DFT results

| Crystal | Case | Theory | Remark | Result |
|---|---|---|---|---|
| AlMe2Cl adsorbed on α-cristobalite SiO2(101) with 4.9 Cl per nm² | molecularly adsorbed at 0.61 per nm² | ωB97M-V//r2SCAN+rVV10 | not checked against measurements; counts from the monomer, though the vapour can be largely dimers; at best metastable, as a reacted form is lower in r2SCAN+rVV10 | ΔE_ads (negative means binding) -0.54 eV |
| 4H-SiC | silicon on the carbon site next to oxygen on the carbon site, 4H polytype, charge 0, C1 symmetry, atom: the defect's O, with 2 Si as neighbours | PBEsol at r2SCAN's lattice | - | Einstein wavenumber ν̃_E in the stiffest direction with the remaining atoms held fixed 786 cm⁻¹ |
| InGaZnO4 (amorphous) | O atom (bonded to 1 Ga and 2 Zn; 2.72 Å from the defect) at interstitial H (charge -1; as H on metal; nearest metals Zn at 1.7 Å, Zn at 1.7 Å, In at 2.6 Å, Ga at 3.3 Å and Zn at 3.3 Å) | r²SCAN | not checked against measurements; a learned potential made the glass; usually not the lowest form at this charge; without the cell's charged background, about 0.2 eV higher per unit of positive charge; with the core hole its sign may differ | ΔE_B(O 1s, initial state) with respect to the pristine-film O average -0.41 eV; ΔE_B(O 1s, initial state) with respect to the same site in the defect-free cell -0.23 eV |
| the gas-phase dissociation GeS⁻ → Ge + S⁻ | - | ωB97M-V//ωB97X-D3(BJ) | not checked against measurements; an atom's spin-orbit lowering may be too small | ΔE of dissociation at 0 K 4.05 eV |
| gas-phase reaction cyclo[CH2CH2CH2CH2CH2CH2CH2CH2] → cyclo[CH2CH2CH2CH2CH2CH2CHCH] + H2 | - | rev-vdW-DF2//PBE0-D3(BJ) | the same calculation in ωB97M-V missed its lab check on main-group barriers | activation enthalpy at 298 K (one step) 434.2 kJ/mol |
| H_i in a-In-Ga-Zn-O (In:Ga:Zn = 1:1:4) | q = +1, O–H group with O–Zn = 2.01, 2.09 Å, O–In = 2.21 Å, H···O = 2.07 Å to the next O | r²SCAN | a learned potential made the glass; this method's wavenumbers just missed their lab check | harmonic ν(O-H) 3584 cm⁻¹; O-H bond length 0.974 Å; q_Bader(H) 0.59 e |
| a-Al2O3 with OH coverage of 7.2 nm⁻² | C atom (bonded to 3 H and B; C-B 1.62 Å; one of 2 alike) of intact adsorbed BMe3, coverage 0.90 × 10¹⁴ cm⁻² | HSE06 ΔSCF on r2SCAN+rVV10 geometries | not checked against measurements; one small patch, and a learned potential made the glass; the surface is metastable, as it has a lower form | core-level C 1s binding-energy shift (relative to C bonded to 3 H and B in gaseous BMe3) -1.65 eV |
| pre-reaction complex of the gas-phase protolysis Al(CH3)3 + CH3OH → Al(CH3O)(CH3)2 + CH4 | singlet spin state | ωB97X-D3(BJ) | - | H-C internuclear distance for the bond formed in going from reactants to products 2.90 Å; Mayer bond index of the H-C bond that the reaction creates 0.00 |